Calculated properties

r2SCAN run on hexagonal Ti2AuAl3 in P63/mmc finished: quadrupole coupling size (Al) = 1.35 MHz, highest NQR line (Al) = 0.405 MHz
r2SCAN+rVV10 run on CaLa2HfAs4 in P2/m finished: quadrupole coupling size (Hf) = 743 MHz, highest NQR line (Hf) = 159 MHz
r2SCAN run on orthorhombic ZrCoAs in Pnma finished: quadrupole coupling size (Co) = 16.8 MHz, highest NQR line (Co) = 3.56 MHz, field gradient Vzz (As) = 7.11 ×10²¹ V/m², field gradient's asymmetry (As) = 0.07, quadrupole coupling size (As) = 53.5 MHz, highest NQR line (As) = 26.8 MHz
r2SCAN run on hexagonal CaMn3Ge2 in P63/mmc finished: quadrupole coupling size (Ge) = 24.5 MHz, highest NQR line (Ge) = 4.09 MHz
r2SCAN run on tetragonal BiInSbO6 in P42nm finished: quadrupole coupling size (In) = 127 MHz, highest NQR line (In) = 21.1 MHz, field gradient Vzz (Sb) = 5.85 ×10²¹ V/m², field gradient's asymmetry (Sb) = 0.69, quadrupole coupling size (Sb) = 76.8 MHz, highest NQR line (Sb) = 21.4 MHz
r2SCAN+rVV10 run on rhombohedral Rb4EuBr6 in R-3c finished: quadrupole coupling size (Br) = 18.6 MHz, highest NQR line (Br) = 10.6 MHz
r2SCAN run on monoclinic La2Ru2Zn in C2/c finished: quadrupole coupling size (Ru) = 143 MHz, highest NQR line (Ru) = 38.7 MHz, field gradient Vzz (Zn) = -6.97 ×10²¹ V/m², field gradient's asymmetry (Zn) = 0.82, quadrupole coupling size (Zn) = 20.6 MHz, highest NQR line (Zn) = 5.60 MHz
r2SCAN run on tetragonal CaPdAlSi2 in I-4m2 finished: quadrupole coupling size (Pd) = 56.3 MHz, highest NQR line (Pd) = 16.9 MHz, field gradient Vzz (Al) = -1.15 ×10²¹ V/m², field gradient's asymmetry (Al) = 0.00, quadrupole coupling size (Al) = 4.08 MHz, highest NQR line (Al) = 1.23 MHz
r2SCAN+rVV10 run on Bi2CuInSe5 in Cmc21 finished: quadrupole coupling size (In) = 177 MHz, highest NQR line (In) = 29.4 MHz
r2SCAN run on orthorhombic Gd3ONTe2 in Pnma finished: quadrupole coupling size (N) = 0.715 MHz, highest NQR line (N) = 0.572 MHz
r2SCAN run on TiNi9In2 in P4/mmm finished: quadrupole coupling size (In) = 4.39 MHz, highest NQR line (In) = 0.731 MHz
r2SCAN run on tetragonal Pr2Ni2In in P4/mbm finished: quadrupole coupling size (In) = 118 MHz, highest NQR line (In) = 19.6 MHz